First-principles data

Task: estimate the r2SCAN+rVV10 result for the band of the Si-O stretch of OH bonded to Si (mixed with the motion of the slab's own bonds; the higher in wavenumber of 2 such; one mode per cell) at the reacting site after the step O-H* + Mo(NtBu)2(NMe2)2 → O-Mo(NtBu)2(NMe2)* + HNMe2 on hydroxylated (101) face of α-cristobalite SiO$_2$ with 4.9 OH nm⁻² present as single silanols (in-plane cell area of 1.6 nm²) (remark: the product may have lower forms).
Answer: mean length of the stretching bonds 1.617 Å, Cartesian force constant between the bond's two atoms (along the bond) 27.0 eV/Å² and share of the named motion in the band 72 %

Task: estimate the rev-vdW-DF2//r2SCAN+rVV10 result for NO adsorbed on Si(111), with one H on each top Si atom (coverage 0.87 per nm², intact) (remark: not checked against measurements; at best metastable, as a reacted form is lower in r2SCAN+rVV10).
Answer: adsorption energy (negative if bound) -0.10 eV

Task: estimate the PBEsol + Landauer transport result for the Cu(111)/Ru(10-10) interface (fcc/hcp) (layers listed bottom to top, 10:5 commensurate supercell, up to 1.8% strain, close-packed directions misaligned by 19° between successive crystals) (remark: the same calculation in r2SCAN missed its lab check; an idealized interface).
Answer: specific resistance 1.05 fΩ m², mean electron reflection probability (incident from the lower Cu) 51.2 %, mean electron reflection probability (incident from the upper Ru) 62.0 % and Landauer conductance per area 0.5412 ×10¹⁵ S/m²

Q: What does r2SCAN+rVV10 in VASP give for Cu_4 cluster on an h-BN monolayer (lowest-energy structure found, unreacted with the surface) (remark: this method missed its lab check)?
A: The binding energy per atom against free atoms (positive if bound) is 2.02 eV.

Task: estimate the HSE06 on r2SCAN+rVV10 geometries result for antipolar orthorhombic ZrO$_2$ (space group Pbca) with substitutional germanium at 6.25% of cation sites and charge-uncompensated vacancies at 3.12% of O sites (zero external stress, random alloy modelled by one Zr$_{30}$Ge$_2$O$_{62}$ SQS) (remark: not checked against measurements).
Answer: highest filled level relative to the polar Pca21 phase's (aligned at the anions) -0.03 eV and lowest empty level relative to the polar Pca21 phase's (aligned at the anions) -0.02 eV

Task: estimate the HSE06 on r2SCAN geometries result for a Zn atom (bonded to 4 O; 2.63 Å from the defect) at an O vacancy holding one H (charge -1; as H on metal; the missing O was bonded to 2 In and 1 Ga; nearest metals Zn at 1.5 Å, In at 1.9 Å, Zn at 2.1 Å, Zn at 2.6 Å and Ga at 3.0 Å) in amorphous InGaZnO$_4$ quenched at 270 K/ps (remark: such values missed their lab check; a learned potential made the glass; metals trap two of the electrons, and in HSE06 such forms are almost never as stable as charge +1; includes a lasting rearrangement of the glass).
Answer: quadrupole coupling C_Q of ⁶⁷Zn 36.1 MHz

Q: What does harmonic transition-state theory on rev-vdW-DF2 give for detachment of acac from SiH$_3$ in SiH$_3$OC(CH$_3$)(CHC(CH$_3$)(O))* on Mo(110), with both fragments remaining adsorbed (acac: acetylacetonate) (remark: this method missed its lab check on barriers; a lower, chelated state may have been missed; it probably has a faster way to split)?
A: The log10 of the forward rate constant in s⁻¹ (200 °C) is 10.9, the log10 of the forward rate constant in s⁻¹ (300 °C) is 11.2 and the log10 of the forward rate constant in s⁻¹ (400 °C) is 11.5.

Q: What does DD-PBE0 on HSE06 geometries give for the In vacancy adjacent to a F dopant on an O site in bixbyite In$_2$O$_3$ (charge -1, spin 1/2, on the In site with 6 O at a mean 2.19 Å, about C1 symmetry, nucleus: In with 6 O at 2.05 to 2.28 Å, 2.28 Å from the atom with the most spin) (remark: this charge is never the stable one)?
A: The net spin on the atom (in its Voronoi cell) is -0.005 electrons.